Calculated properties

Within BLYP, Sr4IrRuO8 in Cmmm is found to have a net magnetic moment μ of 0.17 μ_B/atom.

Co₃FeNi₆Pt₂ in #71 was studied in PBEsol, where its net magnetic moment μ equals 1.05 μ_B/atom.